First-principles data

amorphous InGaZnO4 of low density (5.53 g/cm³), In atom (bonded to 5 O; 2.97 Å from the defect) at an O vacancy holding one H (charge -1; as H on metal; the missing O was bonded to 4 In; nearest metals In at 1.9 Å, In at 2.0 Å, In at 2.5 Å, In at 2.7 Å and Ga at 3.6 Å) / r²SCAN (remark: not checked against measurements; a learned potential made the glass; metals trap two of the electrons, and in HSE06 such forms are almost never as stable as charge +1; includes a lasting rearrangement of the glass; without the cell's charged background, about 0.2 eV higher per unit of positive charge; with the core hole its sign may differ) / initial-state In 1s core-level shift (CLS) from the mean In binding energy in the defect-free film -0.40 eV / initial-state chemical shift of the In 1s XPS binding energy from the same atom's defect-free value -0.32 eV